Computed values

Task: estimate the r²SCAN on PBEsol geometries result for antisite disorder in TiSi [Pnma] (long-range order parameter 0.50, where 1 is ordered and 0 random) (remark: run without spin, though such a defect may be magnetic; the lattice partly rebuilt itself on relaxing; a cell changed shape, which a film might not allow).
Answer: density of states at the Fermi level 0.62 states/(eV atom) and energy above the perfect crystal 0.390 eV/atom

Task: estimate the PBEsol on rescaled r²SCAN geometries result for a substrate-free layer, 1.76 nm thick, parallel to the (001) plane of TaAs [I41md, #109] (thickness: 12 atomic layers, surfaces: nonequivalent, top termination: Ta).
Answer: density of states at the Fermi level 0.431 states/(eV atom)